cubic CsPbBr<sub>3</sub> (+0.75% biaxial strain in the (001) plane) was studied in PBEsol, where its electron effective mass equals 0.18 electron masses.